Compound; System; Theory; Remark; W_sep, cleavage plane in NiSi2 behind its interfacial layer [J/m²]
the coincidence interface of Si-terminated NiSi2(111) with N-terminated TiN(111); matched at 7:12 surface cells, rotated by 10.9°, TiN strained by -2.8% and -2.8%; r2SCAN+rVV10; "not checked against measurements; an idealized interface; a lower structure may exist"; 2.93